Simulation summary

Calculations on the (211) surface of HgAuSeF in Pmma with DFT-r2SCAN (remark: perhaps lowered by a distortion) yield a surface energy of 0.1 J/m².
Calculations on a (10-14)-oriented surface of trigonal ScHf3N in P3m1 with DFT-r2SCAN yield a surface energy of 1.9 J/m².
With DFT-r2SCAN, we obtain for the (21-30) surface of ScCu3Al2 in P63/mmc a surface energy of 1.7 J/m².
Calculations on a (111)-oriented surface of antiperovskite manganese copper nitride with DFT-r2SCAN yield a surface energy of 1.9 J/m².
Calculations on a (103)-oriented surface of monoclinic Ge2SeS in P21/m with r²SCAN+rVV10 yield a surface energy of 0.3 J/m².
Calculations on a (20-1)-oriented surface of brannerite-type zinc metavanadate with DFT-r2SCAN yield a surface energy of 0.8 J/m².
Calculations on a (010)-oriented surface of orthorhombic Nb8Fe in Fmmm (non-spin-polarized) with DFT-r2SCAN yield a surface energy of 2.4 J/m².
Calculations on a (100)-oriented surface of orthorhombic rubidium difluorophosphate in Pnma with DFT-r2SCAN yield a surface energy of 0.2 J/m².
With r²SCAN+rVV10, we obtain for a (11-24)-oriented surface of hexagonal NaAuTe in P63/mmc a surface energy of 0.3 J/m².
With DFT-r2SCAN, we obtain for a (100)-oriented surface of cubic Fe7Co in Im-3m a surface energy of 2.5 J/m².
With DFT-r2SCAN, we obtain for a (130)-oriented surface of orthorhombic Y3CBi in Cmcm a surface energy of 0.8 J/m².
With DFT-r2SCAN, we obtain for the (001) surface of stannite CuZn2InS4 in I-42m a surface energy of 0.7 J/m².
With r²SCAN+rVV10, we obtain for a (0001)-oriented surface of rhombohedral Li5F2 in R-3m a surface energy of 0.8 J/m².
With DFT-r2SCAN, we obtain for the (310) surface of Nb2CuAl3 in P4332 a surface energy of 2.4 J/m².
Calculations on the (11-1) surface of Lu2V2O7 in C2/m with DFT-r2SCAN (remark: perhaps lowered by a distortion) yield a surface energy of 1.1 J/m².
Calculations on a (110)-oriented surface of monoclinic Sr2Rh2Al in C2/c with DFT-r2SCAN yield a surface energy of 0.9 J/m².